## Fe4CoAl [P4/mmm]
r2SCAN results
avg. Bader charge (Fe): -0.32 e
avg. Bader charge (Co): -0.23 e
avg. Bader charge (Al): 1.50 e

## Ti2CrNiRh2Al2 [P-4m2]
r2SCAN results
avg. Bader charge (Ti): 1.38 e
avg. Bader charge (Cr): -0.10 e
avg. Bader charge (Ni): -0.94 e
avg. Bader charge (Rh): -2.39 e
avg. Bader charge (Al): 1.53 e

## HfNTe [Pmmn]
r²SCAN+rVV10 results
avg. Bader charge (Hf): 2.28 e
avg. Bader charge (N): -1.74 e
avg. Bader charge (Te): -0.54 e

## Pt4CuAl3 [I4/mmm, #139]
r2SCAN results
avg. Bader charge (Pt): -1.68 e
avg. Bader charge (Cu): 0.24 e
avg. Bader charge (Al): 2.15 e

## V6Rh5Ir [C2/m, #12]
r2SCAN results
avg. Bader charge (V): 1.08 e
avg. Bader charge (Rh): -1.01 e
avg. Bader charge (Ir): -1.42 e

## LaNiIr2Al4 [R-3m, #166]
r2SCAN results
avg. Bader charge (La): 1.35 e
avg. Bader charge (Ni): -0.85 e
avg. Bader charge (Ir): -3.62 e
avg. Bader charge (Al): 1.69 e

## Ti2GeN [R-3m, #166]
r2SCAN results
avg. Bader charge (Ti): 1.49 e
avg. Bader charge (Ge): -1.05 e
avg. Bader charge (N): -1.92 e

## Zr2RuPt5 [Pbam]
r2SCAN results
avg. Bader charge (Zr): 1.89 e
avg. Bader charge (Ru): -0.22 e
avg. Bader charge (Pt): -0.71 e

## MnWO4 [P2/c, #13]
r²SCAN+U results
avg. Bader charge (Mn): 1.63 e
avg. Bader charge (W): 3.16 e
avg. Bader charge (O): -1.20 e

## La3Pd2Cu4 [C2/m]
r2SCAN results
avg. Bader charge (La): 1.50 e
avg. Bader charge (Pd): -1.12 e
avg. Bader charge (Cu): -0.57 e

## Ta4GeP [P4/mcc, #124]
r2SCAN results
avg. Bader charge (Ta): 0.73 e
avg. Bader charge (Ge): -1.27 e
avg. Bader charge (P): -1.64 e

## SrCu2Zn [R3m, #160]
r2SCAN results
avg. Bader charge (Sr): 1.34 e
avg. Bader charge (Cu): -0.51 e
avg. Bader charge (Zn): -0.33 e

## Sn8Bi [I4/mmm, #139]
r2SCAN results
avg. Bader charge (Sn): 0.01 e
avg. Bader charge (Bi): -0.06 e

## Hf6Al6N [Fd-3m, #227]
r2SCAN results
avg. Bader charge (Hf): 0.99 e
avg. Bader charge (Al): -0.67 e
avg. Bader charge (N): -1.94 e

## KHg2AuCl8 [P-1, #2]
r²SCAN+rVV10 results
avg. Bader charge (K): 0.88 e
avg. Bader charge (Hg): 0.89 e
avg. Bader charge (Au): 0.86 e
avg. Bader charge (Cl): -0.44 e

## Zr5TiN6 [C2/m, #12]
r2SCAN results
avg. Bader charge (Zr): 2.00 e
avg. Bader charge (Ti): 1.75 e
avg. Bader charge (N): -1.96 e